Computed values

With rev-vdW-DF2, we obtain for the band of the C-H stretch of CH3 bonded to N (the higher in wavenumber of 2 such; one mode per cell) at the reacting site after the step N-H* + Hf(NMe2)4 → N-Hf(NMe2)3* + HNMe2 on β-Si$_{3}$N$_{4}$(10$\bar{1}$0) with surface densities of 4.5 nm⁻² for NH$_{2}$ and 4.5 nm⁻² for NH (lateral cell size 1.3 nm²) (remark: such values missed their lab check in r2SCAN+rVV10; the product may have lower forms) a harmonic frequency of 2990 1/cm.
With HSE06 ΔSCF on r²SCAN+rVV10 geometries, we obtain for a surface O atom (bonded to H and Si, and to Zr of the adsorbate; donating an H bond to O; 0.1 Å above the adsorbate-free surface's top heavy atom) beside the adsorbed product of the step O-Zr(NMe2)3* + O3 → O-Zr(NMe2)2(NMeCH2-OOOH)* (earlier: Zr(NMe2)4 binds at O-H and loses NMe2 as HNMe2) on α-cristobalite SiO$_{2}$(101) with 4.9 Q³ silanols/nm² (0.61 nm⁻² coverage) (remark: its lab check passed, but had no case like this; the product may have lower forms) a binding energy E$_{b}$ of the oxygen 1s level with respect to the vacuum level of the surface without adsorbates (calibrated to one measured line) of 538.53 eV and an O 1s core-level shift with respect to the substrate line of 0.58 eV.
Calculations on one impact of a neutral 50 eV Ar atom on chlorinated monoclinic HfO$_{2}$($\bar{1}$11) with 2.3 terminal Cl per nm² and 6.9 bridging Cl per nm² (0° incidence, aimed 0.1 Å from the midpoint of the widest opening between the uppermost atoms, line of flight 0.14 Å from an O atom lying 0.6 Å beneath the top and 1.89 Å from a Hf atom lying 0.1 Å beneath the top, T$_{slab}$ = 0 K, depths below the topmost host atom (negative above)) with r²SCAN molecular dynamics (remark: one trajectory, not a mean) yield a rise in potential energy 26.9 fs into the simulation of 14.13 eV, a rise in potential energy 30.2 fs into the simulation of 20.10 eV, a rise in potential energy 62.5 fs into the simulation of 22.18 eV, a rise in potential energy 102.2 fs into the simulation of 31.64 eV, a rise in potential energy 207.8 fs into the simulation of 22.58 eV and a rise in potential energy 330.8 fs into the simulation of 18.26 eV.
Calculations on Co solute at the fcc Rh Σ3 (111)[1$\bar{1}$0] STGB (coherent twin) (substituted for Rh, areal solute concentration 1.33 atoms/nm²) with PBEsol + Landauer transport (remark: the same calculation in r2SCAN missed its lab check on pure metals' clean boundaries; what a magnetic solute adds depends strongly on the functional; may not be converged) yield a segregation-induced change in GB specific resistance of 0.0334 fΩ m², a resistance-area product of 0.111 fΩ m², a mean reflection coefficient for electrons of 19.7 % and an area-normalised Landauer conductance, G/A of 1.767 ×10¹⁵ S/m².